{"compound": "SiMe3(OH) adsorbed on bare Ir(111)", "system": "undissociated, 0.98 molecules/nm²", "method": "vdW-DF2", "shortest bond from adsorbate O to surface Ir [Å]": 2.41}